{"formula": "bare Ir(111) vs. a-HfO2 (6.7 OH/nm²)", "case": "initial uptake of MoO2Cl2 with no inhibitor, precursor at 10 Pa", "xc": "transition-state theory on r2SCAN+rVV10 (no better than guessing on published processes)", "remark": "this method missed its lab check on sticking probabilities; first steps on ideal surfaces, not a film's selectivity; one patch of a glass that a learned potential made; the limits are for a further step that takes 1 s or no time; this approach missed its lab check on selectivity; uptake on Ir(111) may be too high", "lower bound on the orders of magnitude by which uptake is faster on Ir(111) than on HfO2 at 550 °C": -2.1, "orders of magnitude by which uptake on Ir(111) is faster than on HfO2 at 550 °C, upper limit": 0.0}